PBEsol run on Ta₁₀CoCu [C2/m] finished: magnetic moment = 0.05 Bohr magnetons per atom
PBEsol+SOC run on CrP [I41md], on the lattice of VP finished: magnetic moment = 0.23 Bohr magnetons per atom
HSE06 run on CrAuSe4 [P2/m] finished: magnetic moment = 0.00 Bohr magnetons per atom
r²SCAN+rVV10 run on V₂S₃Se [Pm], at the lattice parameters of Mo₂S₃Se finished: magnetic moment = 0.33 Bohr magnetons per atom
TASK run on HgMnSSe [Cm] (remark: not the ground state) finished: magnetic moment = 1.25 Bohr magnetons per atom
HSE03 run on Mn₆GaSn₂Si₃ [Cmmm], at 16 GPa (remark: doubtful: the cell isn't fully relaxed) finished: magnetic moment = 1.35 Bohr magnetons per atom
r²SCAN+rVV10 run on TlMnF₆ [R3̄], at the lattice parameters of TlCoF₆ (remark: doubtful: the run may have ended in a false, metastable or unconverged electronic or spin state) finished: magnetic moment = 0.25 Bohr magnetons per atom
PBEsol+U run on MgVO₃ [Cmcm], -1% strain applied along the [001] axis finished: magnetic moment = 0.20 Bohr magnetons per atom
PBEsol run on spinel Ni₂GeO₄, at 12 GPa finished: magnetic moment = 0.57 Bohr magnetons per atom
r²SCAN+D3(BJ) run on FeAs₂O [Pmc2₁], -1.2% strain applied along the [100] axis finished: magnetic moment = 0.00 Bohr magnetons per atom
r2SCAN run on Sr4CoAu [P4/mmm] finished: magnetic moment = 0.27 Bohr magnetons per atom
r2SCAN run on CoNiCu [P3m1] finished: magnetic moment = 0.84 Bohr magnetons per atom